Calculations on a nitrogen atom occupying an oxygen lattice site (N_{O}) in anti-CdI2-type Ti2O (11.1% N-doped) with DFT (r2SCAN) (remark: doubtful: the average over energy may be far from the value at the Fermi level itself, and can even change the other way) yield a near-Fermi-level density of states (DOS, window half-width ≈ 0.4 eV) of 0.362 states/eV per atom.